Computed values

Task: estimate the r2SCAN result for TiTa3C4 in Pm-3m (wavelength: 1240, thickness: 10).
Answer: minimum ħω_p over polarizations 7.29 eV, ratio of the two largest principal plasma energies (smaller/larger) 1, reflectance at 1240 nm 91 %, −ε′/ε″ (1240 nm) 2.98, lightness index L* 69 and CIE a* 9

Task: estimate the r2SCAN result for MoFe2B4 in Immm (wavelength: 633, thickness: 10).
Answer: minimum ħω_p over polarizations 2.80 eV, ratio of the two largest principal plasma energies (smaller/larger) 0.89, reflectance at 633 nm 54 %, −ε′/ε″ (633 nm) 0.00, lightness index L* 78 and CIE a* 0.00

Task: estimate the PBEsol result for V10Ge3Si3 in Fmm2 (wavelength: 800, thickness: 10).
Answer: minimum ħω_p over polarizations 1.84 eV, ratio of the two largest principal plasma energies (smaller/larger) 0.87, reflectance at 800 nm 59 %, −ε′/ε″ (800 nm) 0.00, lightness index L* 79 and CIE a* 0.00

Task: estimate the r2SCAN result for Sc5SiSe5 in C2/m.
Answer: minimum ħω_p over polarizations 2.55 eV, ratio of the two largest principal plasma energies (smaller/larger) 0.91, solar-weighted absorptance of a planar surface 66 %, T_vis (daylight, 200 nm thick film) 0.00 %, −ε′/ε″ (555 nm) 0.00 and reflectance at 555 nm 32 %